Simulation summary

crystal & space group & case & theory & result \\
\hline
LaCuO$_3$ & Imma & - & r2SCAN & E$_{form}$ -2.27 eV per atom \\
UNbO4Cl2 & P-1 & - & r2SCAN+rVV10 & calculated bandgap 1.01 eV \\
Sr$_5$Fe$_6$O$_{18}$ & P$\bar{6}$m2 & - & r2SCAN & magnetization M 0.00 μ_B/atom \\
LiIrGe & Fdd2 & - & r2SCAN & density 11.64 g/cm³; cohesion energy 4.59 eV per atom; density of states at the Fermi energy 0.084 per eV per atom \\
CdZnCl4 & Fd-3m & - & r2SCAN+rVV10 & average volume per atom 27.4 Å³/atom \\
MnCrO4 & Cmcm & - & r2SCAN+U & density 3.74 g/cm³; decomposition energy ΔE$_d$ (compound minus competing phases) 68 meV/atom \\
TlCa$_2$LuO$_5$ & Cmc2$_1$ & NSP calculation & r2SCAN & E$_{form}$ -2.70 eV per atom \\
Ho2(BF4)3F3 & R3c & - & HSE06 & E$_{form}$ -3.49 eV per atom \\